Calculated properties

formula	symmetry	system	functional	result
tetragonal MoReSi2	P4mm	-	DFT-r2SCAN	magnetic moment 0.00 μB per atom
tetragonal AgAuGa2Te4	I-4	-	DFT-r2SCAN	formation enthalpy -0.30 eV per atom
tetragonal Cu2CdTiTe4	P-42m	temperature: 600, bands: hse06, carriers: holes, doping: 19	perturbation theory (r²SCAN)	electronic contribution to the dielectric constant as entered in AMSET 9.0
orthorhombic Zn2I5Cl	Pmma	(001) facet	DFT-r2SCAN	ionization energy 5.74 eV
scheelite-type ZrGeO4	-	-	DFT-HSE06	calculated electronic band gap 5.78 eV
cubic NaBaHgBi	F-43m	-	r²SCAN+rVV10	magnetic moment 0.00 μB per atom
V3GaC2	P63/mmc	-	DFT-r2SCAN	volume per atom 10.8 Å³ per atom
orthorhombic Ta2As	Pnnm	-	r²SCAN+rVV10	magnetic moment 0.00 μB per atom